Computed values

Task: estimate the DD-RSH-CAM with spin-orbit coupling result for cubic O7V2Zr (No. 205).
Answer: computed band gap Eg 5.94 eV
Measurements on it find an optical gap of 2.05 eV (ceramic, 298 K, UV-vis absorption).

Task: estimate the Boltzmann equation in r2SCAN result for Cr7Cs6Te10 (No. 38) (temperature: 300).
Answer: average frequency-normalised phonon broadening at 300 K at the r2SCAN level 3.0 % and relative coherence contribution to the lattice thermal conductivity at 300 K (r2SCAN) 22 %

Task: estimate the DFT-r2SCAN result for LiMgTi2TaC2O3 (R3m).
Answer: bulk modulus 170 GPa

Task: estimate the DFT-PBEsol result for Be5Si3 (No. 156).
Answer: volumetric mass density 2.06 g/cm3, energy relative to competing phases 325 meV atom⁻¹ and N(EF) 0.26 per eV per atom

Q: What does DFT-r2SCAN give for C2STi3 (No. 194)?
A: The volumetric mass density is 4.73 g/cm3, the energy relative to competing phases is -1 meV atom⁻¹, the cohesive energy of the solid is 6.64 eV atom⁻¹ and the N(EF) is 0.22 per eV per atom.

Q: What does DFT-r2SCAN give for Ti3GaC4 (Pm-3m)?
A: The formation energy is -0.31 eV atom⁻¹.

Q: What does r2SCAN+U give for LiNi2O4 (No. 212)?
A: The volumetric mass density is 4.82 g/cm3 and the energy relative to competing phases is -11 meV atom⁻¹.

Task: estimate the DFT-HSE06 result for CF20In5N2O4Ta5 (No. 8).
Answer: formation energy -2.63 eV atom⁻¹

Q: What does DFT-r2SCAN give for the (0001) surface plane of CdGeO6Te (No. 149)?
A: The surface energy is 0.88 J m-2.

Q: What does DFT-r2SCAN give for Bi2S4Sn (No. 62)?
A: The atomic volume is 26.1 Å³ per atom.

Q: What does DFT-r2SCAN give for SrCr2O4 (Pnma)?
A: The maximum local magnetic moment is 2.40 μ_B, the net magnetization is 0.00 T and the energy of the lowest non-ferromagnetic order relative to the ferromagnetic state is -13 meV per magnetic atom.

Task: estimate the DFT-r2SCAN result for the (221) surface plane of rutile O2Pt.
Answer: work function 6.48 eV

Task: estimate the DFT-HSE06 result for BiCu2O2(PO4) (Pnma).
Answer: maximum local magnetic moment 0.75 μ_B, net magnetization 0.00 T and energy of the lowest non-ferromagnetic order relative to the ferromagnetic state -10 meV per magnetic atom

Q: What does r2SCAN+D4 give for the (001) surface plane of AlPt5Te2 (No. 139)?
A: The work function is 3.97 eV.

Q: What does r2SCAN+rVV10 give for C3CsN3Ru (No. 225)?
A: The atomic volume is 17.4 Å³ per atom.

Task: estimate the DFT-r2SCAN result for AgB3HfMg (No. 166).
Answer: G-modulus 103 GPa and Young's modulus E 249 GPa